Computed values

According to DFT-r2SCAN, the (100) surface of YFe2Ge2 (I4/mmm) (3.9 Å film) (remark: doubtful) has a vacuum work function of 4.24 eV.
According to DFT-PBEsol, the (11-20) surface of In3GaN4 (R-3m) (8.0 Å film) has a vacuum work function of 4.54 eV.
At the rev-vdW-DF2 level, the (11-20) surface of IrNiSi4 (R-3m) (7.8 Å film) shows a vacuum work function of 5.16 eV.
According to DFT-HSE06, the (101) surface of Ti5GeSb2 (I4/mcm) (6.9 Å film) has a vacuum work function of 3.83 eV.
According to DFT-HSE06, the (100) surface of Ge3C (Imm2) (9.3 Å film) has a vacuum work function of 4.79 eV.
According to DFT-HSE06, the (101) surface of CaLaCo4Ge4 (P4/mmm) (3.7 Å film) has a vacuum work function of 4.68 eV.
At the r2SCAN+SOC level, the (001) surface of TaNb2Mo3 (Pmma) (9.6 Å film) shows a vacuum work function of 3.80 eV.
At the DFT-PBEsol level, the (010) surface of CoPt2Ni3 (Cm) (7.9 Å film) shows a vacuum work function of 4.92 eV.
At the HISS level, the (100) surface of ScMo5 (Cmmm) (11.1 Å film) shows a vacuum work function of 4.51 eV.
According to DFT-r2SCAN, the (100) surface of Nb8Co (I4/mmm) (14.4 Å film) (remark: doubtful) has a vacuum work function of 3.72 eV.
According to DFT-PBEsol, the (110) surface of ScCoCuIn (F-43m) (6.6 Å film) has a vacuum work function of 4.11 eV.
According to DFT-PBEsol, the (11-20) surface of Ta2NbWC4 (R3m) (6.2 Å film) has a vacuum work function of 4.33 eV.
According to DFT-PBEsol, the (11-20) surface of W2RuIr4Cu (P3m1) (5.5 Å film) has a vacuum work function of 4.75 eV.
At the PBEsol+D3(BJ) level, the (001) surface of InAu3Sn (Pmmn) (9.8 Å film) shows a vacuum work function of 4.25 eV.
According to DFT-HSE06, Sb substituting for Se (site 1 of 8) in a sheet of Hf3Ti2Se8Te2 (1 in 16) has a vacuum work function of 5.52 eV.
At the vdW-DF level, the (110) surface of BaSrMgIn (F-43m) (11.7 Å film) shows a vacuum work function of 1.04 eV.
According to vdW-DF-cx, the (11-20) surface of SrLaIr2Ga2 (P-3m1) (4.3 Å film) has a vacuum work function of 2.76 eV.
According to DFT-r2SCAN, the (11-20) surface of BaLa2Co (P-3m1) (8.1 Å film) has a vacuum work function of 2.54 eV.
At the r2SCAN+rVV10 level, the (10-11) surface of CoNi (R-3m) (8.5 Å film) shows a vacuum work function of 4.75 eV.
According to vdW-DF2, the (10-10) surface of W5Mo3 (R32) (10.2 Å film) has a vacuum work function of 4.68 eV.
According to DFT-HSE06, a (11-20) film of Ta3TiC4 (about 8 Å thick ({110} on the underlying cubic axes), with Nb for the outermost Ta) has a vacuum work function of 3.79 eV.
According to DFT-HSE06, the (110) surface of Zr3In2Al (P4/mmm) (4.4 Å film) has a vacuum work function of 3.69 eV.
At the vdW-DF3-opt1 level, the (110) surface of LaYAl2 (P4/mmm) (20.6 Å film) shows a vacuum work function of 3.25 eV.
At the DFT-PBEsol level, a (0001)-oriented film of TiGe2 (titanium digermanide) (about 11 Å thick, with Hf for the outermost Ti) shows a vacuum work function of 3.80 eV.
At the DFT-HSE06 level, the (110) surface of Ta3NbMn2 (P4/mmm) (8.7 Å film) shows a vacuum work function of 4.69 eV.
According to r2SCAN+SOC, the (11-20) surface of PtAu3 (R-3m) (4.3 Å film) has a vacuum work function of 5.08 eV.
According to DFT-HSE06, the (111) surface of Ni6BSn2 (Fm-3m) (8.7 Å film) has a vacuum work function of 4.83 eV.
According to DFT (LDA), the (10-10) surface of Cu2Si (P-62m) (15.9 Å film) has a vacuum work function of 5.03 eV.
At the r2SCAN+SOC level, the (100) surface of AuAg (Pmma) (11.9 Å film) shows a vacuum work function of 4.82 eV.
According to DFT-PBEsol, the (101) surface of Y5Pd4In (P4/mmm) (10.3 Å film) (remark: doubtful: the cells may differ in a second way, such as a distortion that only some of them made, so their differences needn't come from the stated change) has a vacuum work function of 3.70 eV.
According to HSEsol, the (001) surface of ScCo4Sn2Ge4 (I-42m) (12.4 Å film) has a vacuum work function of 4.82 eV.
At the SG4 level, the (100) surface of RhPt2B (Pmmn) (5.6 Å film) (remark: doubtful: the cells may differ in a second way, such as a distortion that only some of them made, so their differences needn't come from the stated change) shows a vacuum work function of 5.19 eV.